Task: estimate the DFT-PBEsol result for Pb4S7O (R3) (remark: doubtful: the cell and its end members may not have kept one structure).
Answer: alloy formation enthalpy from the Pa-3 parent compounds PbO2 and PbS2 93.71 meV/atom